a-InGaO (In:Ga = 1:5), Ga atom (with a share of the trapped electrons; neighbours O at 1.86, 1.90 and 1.96 Å; nearest metal Ga at 2.62 Å; 1.41 Å from the defect) at an O vacancy (charge 0; the missing O was bonded to 1 In and 2 Ga; nearest metals Ga at 1.3 Å, Ga at 1.4 Å, In at 2.6 Å, Ga at 3.3 Å and In at 3.7 Å); LAK ΔSCF on r²SCAN geometries (remark: not checked against measurements; a learned potential made the glass); Ga 2p XPS binding energy shift vs. the mean over Ga atoms in the defect-free film -0.64 eV
a-InGaO (In:Ga = 2:1), Ga atom (with a share of the trapped electrons; neighbours O at 1.90, 1.96, 2.02 and 2.07 Å; nearest metal In at 2.71 Å; 4.5 Å from the defect) at interstitial H (charge -1; as a hydroxyl; nearest metals Ga at 2.3 Å, Ga at 2.4 Å, In at 2.6 Å, In at 2.8 Å and Ga at 3.0 Å); r²SCAN ΔSCF (remark: not checked against measurements; a learned potential made the glass; it may ionize in a larger cell; metals trap two of the electrons, and in HSE06 such forms are almost never as stable as charge +1; includes a lasting rearrangement of the glass; without the cell's charged background, about 0.2 eV higher per unit of positive charge); Ga 2p XPS binding energy shift vs. the mean over Ga atoms in the defect-free film -0.40 eV
amorphous In-Ga-Zn oxide (In:Ga:Zn = 3:2:1), Ga atom (with a share of the trapped electrons; neighbours O at 1.88, 1.89 and 1.98 Å; nearest metal Ga at 2.54 Å; 4.27 Å from the defect) at an O vacancy holding one H (charge -1; as H on metal; the missing O was bonded to 2 In and 2 Ga; nearest metals Ga at 1.7 Å, Ga at 1.9 Å, In at 2.9 Å, In at 3.4 Å and In at 3.4 Å); LAK ΔSCF on r²SCAN geometries (remark: not checked against measurements; a learned potential made the glass; it may ionize in a larger cell; metals trap two of the electrons, and in HSE06 such forms are almost never as stable as charge +1; includes a lasting rearrangement of the glass; without the cell's charged background, about 0.2 eV higher per unit of positive charge); Ga 2p XPS binding energy shift vs. the mean over Ga atoms in the defect-free film -0.61 eV
cubic GaAs, Zn_Ga-Si_As pair, charge 0, atom: Ga with 1 Si at 2.38 Å and 3 As at 2.46 to 2.50 Å, 2.4 Å from the defect; HSE06 ΔSCF on r²SCAN geometries (remark: such values missed their lab check, which had only other elements; one k-point can split like atoms by about 0.3 eV; less sure, as charge may have moved towards the hole); Ga 2p core-level shift (CLS) referenced to the ideal bulk crystal -0.38 eV
non-crystalline Al2O3 layer over a non-crystalline InGaZnO4 underlayer, Ga atom (bonded to 3 O at 1.87 to 1.96 Å and 1 Zn at 2.45 Å; 1.5 Å from the defect's centre; 0.5 Å into the amorphous InGaZnO4 from the interface) at an O vacancy (charge 0; 0.2 Å into the amorphous InGaZnO4 from the interface) in a stack; HSE06 ΔSCF (remark: atoms' shifts narrowly missed their lab check; one small model of the interface); Ga 2p binding energy shift relative to the average inside the defect-free amorphous InGaZnO4 -0.95 eV
wurtzite GaN (space group P63mc), interstitial W, charge 0, atom: Ga with 3 N at 1.90 to 2.43 Å and 1 W at 2.31 Å, 2.3 Å from the defect; PBEsol ΔSCF on r²SCAN geometries (remark: such values missed their lab check, which had only other elements; metastable, as the same atoms form a lower defect); Ga 2p core-level shift (CLS) referenced to the ideal bulk crystal -0.48 eV
MgO (space group Fm-3m), Ga_Mg-B_Mg pair, charge +2, atom: Ga with 6 O at 1.98 to 2.10 Å, part of the defect; HSE06 ΔSCF on r²SCAN geometries (remark: such values missed their lab check, which had only other elements); Ga 2p core-level binding energy shift relative to substitutional Ga on the Mg site in charge state +1 0.05 eV
non-crystalline In–Ga–Zn oxide with [In]:[Ga]:[Zn] = 1:2:1, Ga atom (neighbours O at 1.83, 1.90 and 1.93 Å; H at 1.54 Å; nearest metal Zn at 2.82 Å; 1.54 Å from the defect) at an O vacancy holding one H (charge +1; as H on metal; the missing O was bonded to 1 In and 2 Ga; nearest metals Ga at 1.7 Å, In at 2.7 Å, Ga at 2.9 Å, Ga at 3.0 Å and Zn at 3.1 Å); HSE06 ΔSCF on r²SCAN geometries (remark: not checked against measurements; a learned potential made the glass; without the cell's charged background, about 0.2 eV higher per unit of positive charge); Ga 2p XPS binding energy shift vs. the mean over Ga atoms in the defect-free film -0.19 eV
a-Ga2O3, Ga atom (with a share of the trapped electrons; neighbours O at 1.88, 1.92 and 2.06 Å; nearest metal Ga at 2.54 Å; 1.38 Å from the defect) at an O vacancy holding one H (charge -1; as H on metal; the missing O was bonded to 3 Ga; nearest metals Ga at 1.4 Å, Ga at 1.5 Å, Ga at 2.6 Å, Ga at 2.8 Å and Ga at 3.4 Å); HSE06 ΔSCF on r²SCAN geometries (remark: not checked against measurements; a learned potential made the glass; the structure isn't a minimum in HSE06; metals trap two of the electrons; without the cell's charged background, about 0.2 eV higher per unit of positive charge); Ga 2p XPS binding energy shift vs. the mean over Ga atoms in the defect-free film -0.38 eV
zinc-blende GaSb (space group F-43m), V_Sb-V_Ga pair, charge -2, atom: Ga with 4 Sb at 2.64 to 2.68 Å, 4.2 Å from the defect; HSE06 ΔSCF on r²SCAN geometries (remark: such values missed their lab check, which had only other elements; one k-point can split like atoms by about 0.3 eV); Ga 2p core-level shift (CLS) referenced to the ideal bulk crystal -0.60 eV
a-GaZnO (Ga:Zn = 5:1), Ga atom (with a share of the trapped electrons; neighbours O at 1.90, 1.91, 1.94 and 2.24 Å; nearest metal Ga at 2.76 Å; 1.72 Å from the defect) at an O vacancy with one H 2.4 Å away (charge -1; as H on metal; the missing O was bonded to 3 Ga; the metals nearest to the vacant site are Ga at 1.5 Å, Ga at 1.7 Å, Ga at 2.1 Å, Ga at 3.1 Å and Zn at 3.4 Å); r²SCAN ΔSCF (remark: not checked against measurements; a learned potential made the glass; metals trap two of the electrons; without the cell's charged background, about 0.2 eV higher per unit of positive charge); Ga 2p XPS binding energy shift vs. the mean over Ga atoms in the defect-free film -0.44 eV
a-GaZnO (Ga:Zn = 1:1), Ga atom (with a share of the trapped electrons; neighbours O at 1.88, 1.91 and 1.92 Å; nearest metal Ga at 2.54 Å; 1.66 Å from the defect) at an O vacancy (charge 0; the missing O was bonded to 2 Ga and 1 Zn; nearest metals Ga at 1.5 Å, Ga at 1.7 Å, Zn at 2.5 Å, Ga at 3.5 Å and Ga at 3.8 Å); LAK ΔSCF on r²SCAN geometries (remark: not checked against measurements; a learned potential made the glass); Ga 2p XPS binding energy shift vs. the mean over Ga atoms in the defect-free film 0.01 eV
a-GaZnO (Ga:Zn = 1:2), Ga atom (with a share of the trapped electrons; neighbours O at 1.84, 1.89 and 1.96 Å; nearest metal Zn at 2.52 Å; 1.59 Å from the defect) at an O vacancy holding one H (charge -1; as H on metal; the missing O was bonded to 1 Ga and 2 Zn; nearest metals Zn at 1.4 Å, Ga at 1.6 Å, Zn at 2.3 Å, Zn at 3.2 Å and Zn at 3.3 Å); HSE06 ΔSCF on r²SCAN geometries (remark: not checked against measurements; a learned potential made the glass; metals trap two of the electrons, and in HSE06 such forms are almost never as stable as charge +1; without the cell's charged background, about 0.2 eV higher per unit of positive charge); Ga 2p XPS binding energy shift vs. the mean over Ga atoms in the defect-free film -1.07 eV
fully strained Al0.25Ga0.75N epilayer on GaN(0001), Ga atom (bonded to 4 N at 1.94 to 1.96 Å; 3.4 Å from the defect's centre; 1.6 Å into the GaN from the interface at the N face (000-1) of GaN) at interstitial H (charge +1; 2.8 Å into the GaN from the interface at the N face (000-1) of GaN) in a stack; PBEsol ΔSCF on HSE06 geometries (remark: atoms' shifts narrowly missed their lab check; one small model of the interface; the alloy is an ordered stand-in); XPS binding-energy shift of Ga 2p from the same atom's defect-free value 0.33 eV; contribution of initial-state effects to the gallium 2p XPS shift compared with the same atom without the defect 0.32 eV; screening part of the defect-induced Ga 2p core-level shift (same atom, with vs. without the defect) 0.01 eV
non-crystalline In–Ga–Zn oxide with [In]:[Ga]:[Zn] = 1:3:6, Ga atom (neighbours O at 1.83, 1.85 and 1.92 Å; H at 1.58 Å; nearest metal Ga at 2.94 Å; 1.58 Å from the defect) at an O vacancy holding one H (charge -1; as H on metal; the missing O was bonded to 1 Ga and 3 Zn; nearest metals Ga at 1.8 Å, Zn at 2.0 Å, Zn at 2.0 Å, Zn at 2.6 Å and In at 3.3 Å); HSE06 ΔSCF on r²SCAN geometries (remark: not checked against measurements; a learned potential made the glass; it may ionize in a larger cell; metals trap two of the electrons, and in HSE06 such forms are almost never as stable as charge +1; without the cell's charged background, about 0.2 eV higher per unit of positive charge); Ga 2p XPS binding energy shift vs. the mean over Ga atoms in the defect-free film 0.04 eV
zinc-blende GaP (space group F-43m), O on P's site next to interstitial H, charge 0, atom: Ga with 1 O at 1.99 Å and 3 P at 2.34 to 2.40 Å, 2.0 Å from the defect; HSE06 ΔSCF on r²SCAN geometries (remark: such values missed their lab check, which had only other elements; one k-point can split like atoms by about 0.3 eV); Ga 2p core-level shift (CLS) referenced to the ideal bulk crystal 0.40 eV
Al2O3-on-Al0.25Ga0.75N heterostructure with (0001) substrate orientation, Ga atom (bonded to 1 O at 1.91 Å and 3 N at 1.93 to 1.97 Å; 3.5 Å from the defect's centre; 0.9 Å into the Al0.25Ga0.75N from the interface at the Ga face (0001) of Al0.25Ga0.75N) at interstitial H (charge +1; 0.7 Å into the amorphous Al2O3 from the interface at the Ga face (0001) of Al0.25Ga0.75N) in a stack; r²SCAN ΔSCF on HSE06 geometries (remark: atoms' shifts narrowly missed their lab check; one small model of the interface; the glass has partly ordered; a bond of the stack has broken); XPS binding-energy shift of Ga 2p from the same atom's defect-free value 0.39 eV
non-crystalline In–Ga–Zn oxide with [In]:[Ga]:[Zn] = 1:1:2, Ga atom (with a share of the trapped electrons; neighbours O at 1.88, 1.89 and 1.90 Å; nearest metal In at 2.67 Å; 1.61 Å from the defect) at an O vacancy (charge 0; the missing O was bonded to 1 In, 1 Ga and 2 Zn; nearest metals Ga at 1.6 Å, In at 1.6 Å, Zn at 2.7 Å, Zn at 2.9 Å and Ga at 3.1 Å); r²SCAN ΔSCF (remark: not checked against measurements; a learned potential made the glass); Ga 2p XPS binding energy shift vs. the mean over Ga atoms in the defect-free film -0.41 eV
Al2SiO5-on-GaN heterostructure with (0001) substrate orientation, Ga atom (bonded to 1 H at 1.83 Å and 4 N at 1.96 to 2.02 Å; bonded to the added H; 4.2 Å into the GaN from the interface at the N face (000-1) of GaN) at interstitial H (charge -1; 4.9 Å into the GaN from the interface at the N face (000-1) of GaN) in a stack; r²SCAN ΔSCF on HSE06 geometries (remark: atoms' shifts narrowly missed their lab check; one small model of the interface); XPS binding-energy shift of Ga 2p from the same atom's defect-free value -0.70 eV
Al2O3-on-GaN heterostructure with (0001) substrate orientation, Ga atom (bonded to 2 O at 1.84 to 1.97 Å and 2 N at 1.94 to 1.95 Å; 2.1 Å from the defect's centre; 0.3 Å into the GaN from the interface at the Ga face (0001) of GaN) at interstitial H (charge +1; 1.3 Å into the GaN from the interface at the Ga face (0001) of GaN) in a stack; PBEsol ΔSCF on HSE06 geometries (remark: atoms' shifts narrowly missed their lab check; one small model of the interface; the glass has partly ordered); XPS binding-energy shift of Ga 2p from the same atom's defect-free value 0.91 eV; contribution of initial-state effects to the gallium 2p XPS shift compared with the same atom without the defect 0.87 eV; screening part of the defect-induced Ga 2p core-level shift (same atom, with vs. without the defect) 0.04 eV
amorphous HfO2 on amorphous InGaZn4O7, Ga atom (bonded to 4 O at 1.82 to 1.93 Å; 2.8 Å from the defect's centre; 0.8 Å into the amorphous InGaZn4O7 from the interface) at an O vacancy (charge +2; 0.6 Å into the amorphous InGaZn4O7 from the interface) in a stack; HSE06 ΔSCF (remark: atoms' shifts narrowly missed their lab check; one small model of the interface; includes a wider rearrangement of the stack); XPS binding-energy shift of Ga 2p from the same atom's defect-free value 0.19 eV
non-crystalline In–Ga–Zn oxide with [In]:[Ga]:[Zn] = 1:4:1, Ga atom (with a share of the trapped electrons; neighbours O at 1.85, 1.87 and 1.92 Å; nearest metal In at 2.67 Å; 1.46 Å from the defect) at an O vacancy holding one H (charge -1; as H on metal; the missing O was bonded to 1 In, 1 Ga and 1 Zn; nearest metals Ga at 1.5 Å, In at 1.8 Å, Zn at 2.3 Å, In at 3.4 Å and Ga at 3.6 Å); HSE06 ΔSCF on r²SCAN geometries (remark: not checked against measurements; a learned potential made the glass; metals trap two of the electrons, and in HSE06 such forms are almost never as stable as charge +1; without the cell's charged background, about 0.2 eV higher per unit of positive charge); Ga 2p XPS binding energy shift vs. the mean over Ga atoms in the defect-free film -0.85 eV
amorphous InGaZnO4 of low density (5.24 g/cm³), Ga atom (neighbours O at 1.82, 1.90, 1.91 and 2.31 Å; H at 1.64 Å; nearest metal In at 3.02 Å; 1.64 Å from the defect) at an O vacancy holding two H (charge 0; as two H on metals; the missing O was bonded to 1 In, 1 Ga and 1 Zn; nearest metals Ga at 1.7 Å, Zn at 2.0 Å, In at 2.6 Å, Zn at 3.0 Å and In at 3.6 Å); HSE06 ΔSCF on r²SCAN geometries (remark: not checked against measurements; a learned potential made the glass; includes a lasting rearrangement of the glass); Ga 2p XPS binding energy shift vs. the mean over Ga atoms in the defect-free film 0.26 eV
amorphous In-Ga oxide (In:Ga = 1:1), Ga atom (with a share of the trapped electrons; neighbours O at 1.87, 1.89 and 1.89 Å; nearest metal Ga at 2.40 Å; 3.89 Å from the defect) at interstitial H (charge -1; as a hydroxyl; nearest metals Ga at 2.6 Å, In at 2.6 Å, In at 2.6 Å, Ga at 3.1 Å and In at 3.2 Å); r²SCAN ΔSCF (remark: not checked against measurements; a learned potential made the glass; it may ionize in a larger cell; metals trap two of the electrons, and in HSE06 such forms are almost never as stable as charge +1; includes a lasting rearrangement of the glass; without the cell's charged background, about 0.2 eV higher per unit of positive charge); Ga 2p XPS binding energy shift vs. the mean over Ga atoms in the defect-free film -0.97 eV
a-GaZnO (Ga:Zn = 2:1), Ga atom (neighbours O at 1.88, 1.93, 1.96 and 2.00 Å; H at 1.72 and 1.91 Å; nearest metal Zn at 2.97 Å; 1.7 Å from the defect) at an O vacancy holding two H (charge 0; as two H on metals; the missing O was bonded to 2 Ga and 1 Zn; nearest metals Ga at 1.7 Å, Zn at 1.8 Å, Ga at 2.1 Å, Ga at 3.0 Å and Ga at 3.3 Å); LAK ΔSCF on r²SCAN geometries (remark: not checked against measurements; a learned potential made the glass); Ga 2p XPS binding energy shift vs. the mean over Ga atoms in the defect-free film -0.23 eV
2H-AlN, N_i-Ga_Al pair, charge +3, atom: Ga with 3 N at 1.86 to 1.87 Å, part of the defect; HSE06 ΔSCF on r²SCAN geometries (remark: such values missed their lab check, which had only other elements); Ga 2p core-level binding energy shift relative to substitutional Ga on the Al site in charge state 0 2.39 eV
a-InGaO (In:Ga = 3:1), nearest metal to an H on metal at an O vacancy holding two H (charge 0); HSE06 ΔSCF on r²SCAN geometries (remark: not checked against measurements; a learned potential made the glass); Ga 2p XPS binding-energy shift from the element's average in the defect-free film (mean over 9 Ga-occupied sites) -0.17 eV; minimum Ga 2p core-level binding-energy shift over 9 Ga sites (relative to the Ga mean in the defect-free film) -0.78 eV; shift in Ga 2p core-electron binding energy (ΔCEBE) from the Ga average of the film without defects, maximum of 9 gallium sites 0.15 eV; intersite spread in the chemical shift of the Ga 2p photoelectron binding energy (1σ, restricted to the 9 sites where that atom is Ga) 0.28 eV; average Ga 2p BE shift for the 6 sites with 3 O and 1 H nearest neighbors (vs. the Ga mean in the defect-free film) -0.23 eV; average Ga 2p BE shift for the 3 sites with 4 O and 1 H nearest neighbors (vs. the Ga mean in the defect-free film) -0.05 eV
amorphous In-Ga-Zn oxide (In:Ga:Zn = 1:3:2), Ga atom (neighbours O at 1.83, 1.83, 1.85 and 1.95 Å; nearest metal Ga at 2.95 Å; 2.27 Å from the defect) at interstitial H (charge +1; as a hydroxyl; nearest metals Ga at 2.3 Å, Zn at 2.4 Å, Zn at 2.5 Å, Zn at 2.7 Å and Ga at 2.9 Å); LAK ΔSCF on r²SCAN geometries (remark: not checked against measurements; a learned potential made the glass; includes a lasting rearrangement of the glass; without the cell's charged background, about 0.2 eV higher per unit of positive charge); Ga 2p XPS binding energy shift vs. the mean over Ga atoms in the defect-free film 0.61 eV
amorphous HfO2 on amorphous In3GaZn2O8, Ga atom (bonded to 4 O at 1.80 to 1.93 Å; 3.7 Å from the defect's centre; 0.9 Å into the amorphous HfO2 from the interface) at N on O's site with added H (charge +6; 1.2 Å into the amorphous In3GaZn2O8 from the interface) in a stack; HSE06 ΔSCF (remark: atoms' shifts narrowly missed their lab check; one small model of the interface; includes a wider rearrangement of the stack; atoms move off their sites); XPS binding-energy shift of Ga 2p from the same atom's defect-free value 1.14 eV
α-Ge, O_i-Ga_Ge pair, at the measured lattice, charge -1, atom: Ga with 4 Ge at 2.41 to 2.43 Å, part of the defect; HSE06 ΔSCF on r²SCAN geometries (remark: such values missed their lab check, which had only other elements; one k-point can split like atoms by about 0.3 eV); Ga 2p core-level binding energy shift relative to substitutional Ga on the Ge site in charge state -1 0.03 eV
Al2O3 on the cation-terminated (001) face of In0.5Ga0.5As, Ga atom (bonded to 1 O at 1.83 Å and 2 As at 2.45 to 2.47 Å; 3.2 Å from the defect's centre; 0.6 Å into the In0.5Ga0.5As from the interface) at an O vacancy (charge 0; 0.8 Å into the amorphous Al2O3 from the interface) in a stack; HSE06 ΔSCF (remark: atoms' shifts narrowly missed their lab check; one small model of the interface; the alloy is an ordered stand-in; atoms move off their sites); XPS binding-energy shift of Ga 2p from the same atom's defect-free value 0.15 eV
GaN/SiO2 heterostructure formed on the polar surfaces of GaN, Ga atom (bonded to 4 N at 1.83 to 1.94 Å; 1.8 Å from the defect's centre; 1.6 Å into the GaN from the interface at the N face (000-1) of GaN) at an N dangling bond (backed by three Ga) (charge -1; 1.0 Å into the GaN from the interface at the N face (000-1) of GaN) in a stack; r²SCAN ΔSCF on HSE06 geometries (remark: atoms' shifts narrowly missed their lab check; one small model of the interface); XPS binding-energy shift of Ga 2p from the same atom's defect-free value -1.07 eV